PET-OMat-S (machine-learned potential) run on monoclinic GeBiSbSe4 (Cm) (remark: doubtful: it includes the strain energy of another functional's geometry) finished: energy relative to the Pm order with 67% unlike pairs = 0.289 meV/atom
PET-OMat-S (machine-learned potential) run on monoclinic ordered Ag4Al1.5Ga1.5 (Pm), Pm order with 29% unlike pairs finished: energy relative to the Pm order with 67% unlike pairs = 0.648 meV/atom